Relaxed structures from a DFT study of Cd on Ga's site next to Zn on Ga's site in GaP (F-43m)

They can include metastable forms and reference structures, such as a clean host or a free molecule. Learned potentials proposed many of the starting structures, and made any amorphous part.

A periodic cell (CdGa126P128Zn, charge -1, net moment 1 μB), relaxed in r2SCAN:
256
Lattice="-10.9039 10.9039 10.9039 10.9039 -10.9039 10.9039 10.9039 10.9039 -10.9039" pbc="T T T"
Ga 8.18 10.902 -8.174
P 6.814 6.82 -6.809
P 9.544 9.541 -6.812
P 6.816 12.264 -6.81
Ga 5.449 5.454 -5.45
Ga 16.352 5.452 -5.454
Ga 13.61 8.152 -5.465
Ga 8.179 8.18 -5.449
Ga 5.447 10.906 -5.449
P 6.813 4.089 -4.088
P 17.718 4.087 -4.088
P 9.541 6.815 -4.089
P 14.982 6.801 -4.089
P 6.815 9.545 -4.09
Ga 5.454 2.725 -2.722
Ga 16.356 2.726 -2.726
Ga 2.728 5.448 -2.724
Ga 13.626 5.446 -2.728
Ga 8.178 5.454 -2.728
Ga 5.448 8.184 -2.73
Ga 10.911 8.182 -2.731
Ga 8.18 10.906 -2.727
Ga 5.448 13.623 -2.733
P 1.367 1.361 -1.357
P 6.815 1.364 -1.357
P 17.719 1.362 -1.362
P 4.091 4.087 -1.359
P 9.543 4.092 -1.367
P 14.992 4.084 -1.362
P 1.366 6.808 -1.363
P 6.815 6.825 -1.372
P 12.27 6.817 -1.365
P 4.084 9.542 -1.365
P 9.543 9.544 -1.365
P 6.813 12.265 -1.365
P 4.084 14.982 -1.373
Ga 5.455 -0.002 0.011
Ga 16.356 -0.001 0.001
Ga 2.735 2.719 0.012
Ga 8.183 2.731 0.001
Ga 13.631 2.725 -0.001
Ga 16.355 5.437 0.012
Ga 0.002 5.45 0.004
Ga 5.454 5.465 -0.01
Ga 10.908 5.457 -0.003
Ga 2.722 8.177 0
Ga 8.179 8.184 -0.005
Ga 5.448 10.902 -0.002
Ga 10.892 10.908 0.014
Ga 2.714 13.622 -0.01
Ga 8.175 13.627 0
Ga 5.448 16.338 -0.015
Ga 2.723 19.077 -0.001
P 9.567 1.368 1.341
P 6.82 4.114 1.344
P 4.085 17.691 1.339
P 6.816 -1.362 1.374
P 12.263 -1.36 1.367
P 17.719 -1.362 1.366
P -1.359 1.361 1.369
P 4.099 1.361 1.38
P 14.994 1.361 1.363
P 1.367 4.085 1.369
P 12.273 4.094 1.358
P 17.72 4.078 1.373
P -1.364 6.808 1.367
P 4.087 6.815 1.364
P 9.545 6.826 1.356
P 1.358 9.542 1.36
P 6.813 9.541 1.362
P 4.084 12.266 1.359
P 9.53 12.266 1.373
P 1.355 14.986 1.357
P 6.812 14.986 1.359
P 1.354 20.441 1.356
Ga 10.893 -2.717 2.737
Ga 16.353 -2.717 2.737
Ga 2.73 -0.018 2.732
Ga 8.2 0.023 2.715
Ga 13.627 0.004 2.727
Ga 0.01 2.719 2.737
Ga 5.484 2.742 2.722
Ga 10.908 2.735 2.724
Ga 16.354 2.72 2.732
Ga -2.725 5.448 2.73
Ga 2.733 5.446 2.735
Ga 8.186 5.463 2.719
Ga 13.634 5.457 2.724
Ga -0.001 8.177 2.723
Ga 5.452 8.176 2.727
Ga 10.909 8.184 2.723
Ga 2.722 10.903 2.723
Ga 8.171 10.903 2.731
Ga -0.011 13.622 2.716
Ga 5.447 13.628 2.723
Ga 2.718 16.349 2.72
Ga -0.002 19.077 2.725
P 4.035 -1.46 4.036
P 6.912 1.442 4.027
P 12.264 -4.088 4.092
P 9.534 -1.362 4.097
P 14.987 -1.358 4.095
P 1.378 1.361 4.101
P 12.268 1.365 4.084
P -1.36 4.087 4.093
P 4.095 4.082 4.097
P 9.57 4.129 4.078
P 14.993 4.09 4.089
P 1.362 6.815 4.089
P 6.814 6.815 4.089
P 12.281 6.831 4.086
P -1.366 9.542 4.085
P 4.086 9.54 4.087
P 9.541 9.541 4.089
P 1.357 12.266 4.085
P 6.81 12.267 4.091
P -1.375 14.982 4.086
P 4.084 14.989 4.086
P 1.337 17.691 4.086
Ga 13.623 2.729 5.449
Ga 8.225 2.753 5.438
Ga 10.922 5.472 5.447
Ga -2.732 8.184 5.45
Ga -5.451 10.906 5.449
Ga -0.004 10.902 5.45
Ga -2.734 13.623 5.45
Ga 2.721 13.628 5.449
Ga -0.016 16.339 5.45
Ga 8.178 -2.751 5.463
Ga 13.619 -2.721 5.459
Ga 0.01 -0.002 5.456
Cd 5.473 0.017 5.475
Ga 10.885 0.025 5.46
Ga -2.724 2.725 5.455
Ga 2.721 2.742 5.485
Ga 5.458 5.445 5.46
Ga -5.452 5.454 5.451
Ga -0.012 5.465 5.456
Ga 2.725 8.176 5.454
Ga 8.179 8.176 5.451
Ga 5.449 10.903 5.451
P 9.563 -4.116 6.817
P 14.99 -4.088 6.816
P 1.373 -1.362 6.818
P 12.254 -1.361 6.814
P -1.359 1.364 6.817
P 9.534 1.37 6.81
P 14.986 1.361 6.813
P -4.09 4.089 6.815
P 1.342 4.114 6.822
P 6.815 4.079 6.817
P 12.272 4.1 6.813
P -6.811 6.82 6.815
P -1.374 6.825 6.817
P 4.087 6.815 6.816
P 9.541 6.816 6.815
P -4.091 9.545 6.816
P 1.361 9.541 6.814
P 6.812 9.539 6.814
P -6.812 12.264 6.818
P -1.367 12.265 6.815
P 4.089 12.267 6.812
P 1.357 14.986 6.814
P 6.921 -1.479 6.922
P 4.025 1.442 6.914
Ga 10.889 2.723 8.147
Ga 10.907 -8.181 8.182
Ga 8.179 -5.453 8.181
Ga 5.462 -2.751 8.18
Ga 10.892 -2.721 8.188
Ga 2.713 0.023 8.201
Zn 8.178 0.042 8.18
Ga 13.616 -0.001 8.176
Ga -0.001 2.731 8.185
Ga 5.436 2.753 8.226
Ga 8.172 5.445 8.174
Ga -2.729 5.454 8.18
Ga 2.717 5.463 8.187
Ga 13.632 5.455 8.173
Ga -5.451 8.18 8.181
Ga -0.007 8.184 8.181
Ga 5.45 8.176 8.18
Ga 10.902 8.177 8.176
Ga -8.176 10.902 8.181
Ga -2.728 10.906 8.182
Ga 2.73 10.903 8.173
Ga 8.175 10.903 8.176
Ga -0.002 13.627 8.177
P 9.544 -6.821 9.546
P 4.096 -1.362 9.535
P 9.53 -1.374 9.532
P 6.808 1.37 9.536
P 12.252 1.363 9.532
P -1.368 4.092 9.545
P 9.535 4.082 9.537
P -4.091 6.815 9.543
P 1.354 6.826 9.547
P 6.813 6.816 9.543
P 12.264 6.813 9.539
P -6.814 9.541 9.546
P -1.367 9.544 9.544
P 4.088 9.541 9.542
P 9.537 9.54 9.538
P 1.371 12.266 9.532
P 6.815 -4.116 9.565
P 1.339 1.368 9.568
P 4.077 4.129 9.571
Ga 8.18 -8.181 10.909
Ga 2.736 -2.717 10.895
Ga 8.187 -2.721 10.894
Ga 5.458 0.025 10.887
Ga 10.883 -0.011 10.885
Ga 2.722 2.735 10.91
Ga 8.146 2.723 10.89
Ga 10.894 5.445 10.896
Ga -0.005 5.457 10.909
Ga 5.445 5.472 10.924
Ga -2.732 8.182 10.912
Ga 2.721 8.184 10.911
Ga 8.174 8.177 10.904
Ga 0.012 10.908 10.893
Ga 10.899 10.902 10.901
P 4.091 -4.088 12.265
P 1.365 -1.36 12.265
P 6.812 -1.361 12.256
P 4.082 1.365 12.27
P 9.53 1.363 12.254
P 1.357 4.094 12.274
P 6.811 4.1 12.274
P -1.367 6.817 12.272
P 4.084 6.831 12.282
P 9.537 6.813 12.265
Ga 5.457 -2.721 13.621
Ga 2.725 0.004 13.628
Ga 8.174 -0.001 13.618
Ga -0.002 2.725 13.632
Ga 5.448 2.729 13.625
Ga -2.729 5.446 13.628
Ga 2.722 5.457 13.635
Ga 8.172 5.455 13.633
Ga -5.466 8.152 13.612
P 6.814 -4.088 14.991
P 4.094 -1.358 14.989
P 1.361 1.361 14.996
P 6.811 1.361 14.988
P -1.363 4.084 14.993
P 4.087 4.09 14.995
P -4.09 6.801 14.984
Ga 2.735 -2.717 16.354
Ga -0.001 -0.001 16.357
Ga -2.727 2.726 16.357
Ga 2.731 2.72 16.356
Ga 0.01 5.437 16.357
P 1.365 -1.362 17.72
P -1.363 1.362 17.721
P 1.372 4.078 17.722

A periodic cell (CdGa126P128Zn, charge -2), relaxed in r2SCAN:
256
Lattice="-10.9039 10.9039 10.9039 10.9039 -10.9039 10.9039 10.9039 10.9039 -10.9039" pbc="T T T"
Ga 10.906 8.175 -8.175
P 12.266 6.812 -6.814
P 9.539 9.541 -6.815
Ga 13.631 8.174 -5.452
Ga 8.171 13.625 -5.454
Ga 5.449 5.453 -5.448
Ga 10.886 5.467 -5.445
Ga 8.169 8.186 -5.448
Ga 5.452 10.902 -5.448
P 6.813 4.09 -4.087
P 12.239 4.115 -4.085
P 4.088 6.816 -4.084
P 9.527 6.826 -4.085
P 14.991 6.81 -4.089
P 6.81 9.544 -4.083
P 4.091 12.262 -4.084
Ga 10.897 2.734 -2.718
Ga 16.325 2.74 -2.711
Ga 8.166 5.463 -2.714
Ga 13.621 5.455 -2.719
Ga 5.449 8.179 -2.71
Ga 10.901 8.185 -2.726
Ga 2.732 10.895 -2.712
Ga 8.178 10.908 -2.719
Ga 5.456 13.63 -2.723
Ga 2.73 16.349 -2.721
P 6.813 1.365 -1.362
P 4.087 4.072 -1.379
P 9.531 4.095 -1.356
P 6.81 6.817 -1.35
P 12.26 6.82 -1.358
P 9.545 9.542 -1.367
P 1.364 12.262 -1.358
P 6.813 12.272 -1.364
P 4.089 14.989 -1.359
P 1.371 17.714 -1.356
P 12.239 1.367 -1.337
P 14.988 4.115 -1.336
P 4.089 9.539 -1.348
Ga 0.011 -0.006 0.012
Ga 5.449 0.004 0.001
Ga 10.886 0.006 0.015
Ga 2.72 2.726 -0.006
Ga 8.166 2.737 0.011
Ga 13.621 2.733 0.003
Ga 19.072 2.716 -0.011
Ga 5.42 5.451 -0.001
Ga 10.889 5.463 0.011
Ga 2.731 8.149 0.012
Ga 8.159 8.21 0.019
Ga 13.623 8.182 0.004
Ga 5.475 10.891 0.025
Ga 2.739 13.612 0.016
Ga 0.005 16.348 0.006
P 4.09 6.797 1.345
P 1.343 9.536 1.338
P 1.373 -1.364 1.374
P 6.811 -1.362 1.365
P 12.266 -1.362 1.36
P 4.088 1.367 1.364
P 9.527 1.366 1.374
P 14.991 1.363 1.359
P 20.44 1.358 1.361
P 1.353 4.079 1.36
P 6.81 4.102 1.366
P 12.26 4.093 1.369
P 17.716 4.088 1.361
P 9.527 6.82 1.368
P 6.811 9.539 1.378
P 12.261 9.542 1.363
P -1.361 12.264 1.364
P 4.089 12.253 1.376
P 1.366 14.986 1.367
P -1.361 17.715 1.368
P 4.09 17.715 1.365
Ga 10.906 -2.723 2.724
Ga 2.732 0.003 2.731
Ga 8.169 0.004 2.734
Ga 13.631 -0.001 2.723
Ga 19.078 -0.004 2.721
Ga -0.006 2.722 2.72
Ga 5.449 2.742 2.727
Ga 10.901 2.726 2.733
Ga 16.352 2.725 2.722
Ga 2.731 5.464 2.697
Ga 13.623 5.456 2.73
Ga 0.007 8.172 2.72
Zn 5.437 8.157 2.706
Ga 10.884 8.184 2.733
Ga -2.72 10.901 2.728
Ga 2.716 10.862 2.739
Ga 8.182 10.918 2.684
Ga 0.003 13.625 2.737
Ga 5.476 13.631 2.711
Ga 2.732 16.344 2.735
Ga -2.728 16.355 2.73
Ga 8.159 5.471 2.758
P 4.01 9.448 3.996
P 6.892 12.333 4.01
P 12.277 -4.078 4.088
P 17.715 -4.087 4.09
P 4.092 -1.364 4.091
P 9.539 -1.363 4.09
P 14.995 -1.361 4.088
P 1.363 1.366 4.089
P 6.81 1.369 4.092
P 12.269 1.359 4.089
P 17.714 1.359 4.087
P -1.375 4.078 4.087
P 4.089 4.104 4.087
P 9.545 4.085 4.09
P 14.991 4.088 4.088
P -4.089 6.816 4.088
P 1.343 6.789 4.085
P 6.811 6.829 4.087
P 12.261 6.815 4.09
P -1.358 9.54 4.088
P 9.522 9.54 4.089
P -4.088 12.264 4.092
P 1.363 12.271 4.09
P -1.367 14.996 4.091
P 4.089 14.979 4.09
Ga 10.914 -5.44 5.446
Ga 8.174 -2.731 5.448
Ga 2.732 2.74 5.443
Ga -0.009 5.444 5.44
Ga 5.475 5.476 5.44
Ga -2.72 8.18 5.449
Ga 2.717 8.19 5.411
Cd 5.427 10.883 5.432
Ga 10.884 10.896 5.445
Ga 13.636 -2.721 5.456
Ga 0.001 0.003 5.45
Ga 5.452 0.004 5.451
Ga 10.905 -0.002 5.455
Ga 8.178 2.733 5.456
Ga 13.637 2.717 5.455
Ga 10.914 5.435 5.459
Ga 8.182 8.136 5.466
Ga 13.621 8.176 5.453
Ga 0.01 10.907 5.455
Ga -2.726 13.632 5.456
Ga 2.706 13.641 5.479
Ga 5.449 16.341 5.451
P 9.536 -4.092 6.81
P 1.365 -1.363 6.811
P 6.81 -1.365 6.811
P 12.267 -1.363 6.818
P -1.363 1.364 6.814
P 4.091 1.368 6.81
P 9.54 1.362 6.816
P -4.091 4.091 6.813
P 1.364 4.093 6.811
P 6.813 4.088 6.82
P 12.279 4.076 6.818
P -1.361 6.816 6.813
P 4.089 6.827 6.801
P 9.571 6.789 6.824
P 14.99 6.815 6.815
P -4.088 9.544 6.812
P 1.363 9.542 6.82
P 12.26 9.54 6.814
P -1.364 12.269 6.817
P 9.529 12.263 6.811
P 6.812 14.981 6.811
P 6.892 9.461 6.881
P 4.013 12.344 6.892
Ga 8.168 -5.463 8.168
Ga 13.624 -5.458 8.178
Ga 5.448 -2.73 8.177
Ga 10.897 -2.732 8.174
Ga 2.733 0.003 8.169
Ga 8.171 -0.002 8.173
Ga 0.006 2.731 8.171
Ga 5.456 2.729 8.178
Ga 10.909 2.719 8.183
Ga 8.184 5.447 8.18
Ga -2.723 5.457 8.173
Ga 2.739 5.468 8.161
Ga -5.453 8.184 8.172
Ga 0.003 8.189 8.173
Ga 5.476 8.163 8.18
Ga 10.907 8.169 8.185
Ga -2.726 10.908 8.18
Ga 2.706 10.931 8.189
Ga 8.187 10.871 8.185
Ga -5.458 13.622 8.17
P 9.534 -6.82 9.536
P 6.812 -4.091 9.54
P 12.257 -4.092 9.531
P 4.088 -1.364 9.54
P 9.529 -1.365 9.53
P 1.375 1.366 9.528
P 6.813 1.36 9.543
P -1.359 4.094 9.534
P 4.089 4.092 9.537
P 9.545 4.082 9.547
P -4.09 6.825 9.53
P 1.366 6.819 9.535
P -6.817 9.542 9.541
P -1.367 9.543 9.544
P 4.089 9.542 9.528
P 6.812 12.263 9.529
P 6.816 6.79 9.562
P 9.564 9.537 9.564
Ga 10.901 -5.459 10.897
Ga 5.445 -5.438 10.918
Ga 8.176 -2.73 10.901
Ga 0.01 0.007 10.887
Ga 5.451 -0.002 10.905
Ga 10.895 -0.012 10.896
Ga -2.72 2.728 10.899
Ga 2.73 2.731 10.897
Ga 8.18 2.72 10.909
Ga 5.456 5.439 10.913
Ga -5.448 5.461 10.891
Ga 0.005 5.458 10.897
Ga -8.174 8.175 10.91
Ga -2.728 8.182 10.903
Ga 2.732 8.186 10.892
Ga 8.181 8.171 10.902
Ga 5.449 10.902 10.89
P -1.333 1.372 12.242
P -4.088 4.109 12.242
P 4.085 -4.078 12.278
P 9.536 -4.093 12.263
P 6.815 -1.364 12.268
P 4.086 1.362 12.267
P 1.37 4.096 12.262
P 6.814 4.078 12.277
P -1.361 6.819 12.263
P 4.09 6.817 12.263
P 6.813 9.539 12.262
Ga 8.176 -5.455 13.626
Ga 5.45 -2.72 13.636
Ga 2.718 0.001 13.629
Ga 0.003 2.733 13.621
Ga 5.451 2.72 13.636
Ga -2.723 5.45 13.623
Ga 2.73 5.458 13.627
Ga -5.452 8.174 13.631
Ga 5.452 8.179 13.626
P 4.084 -1.362 14.994
P 1.356 1.362 14.992
P -1.34 4.112 14.989
P 4.087 4.089 14.994
P -4.091 6.809 14.991
Ga -2.717 2.733 16.323
Ga 5.451 -5.451 16.354
Ga 5.45 -0.002 16.354
Ga 2.718 2.723 16.352
P 4.085 1.356 17.712
P 1.359 4.087 17.716
Ga 2.718 -0.003 19.079
Ga -0.012 2.716 19.072
P 1.359 1.36 20.443
